We ran r2SCAN+rVV10 on Cs2Li2USe4 in C2/m and found that its size of the Li NMR quadrupolar coupling C_Q is 0.043 MHz and its highest Li NQR frequency is 0.024 MHz.
We ran r2SCAN meta-GGA on RuTa2O7F in Cmmm and found that its size of the Ta NMR quadrupolar coupling C_Q is 3678 MHz, its highest Ta NQR frequency is 779 MHz, its main component V_zz of the EFG tensor at F is 14.1 ×10²¹ V/m² and its electric field gradient asymmetry η at the fluorine nucleus is 0.00.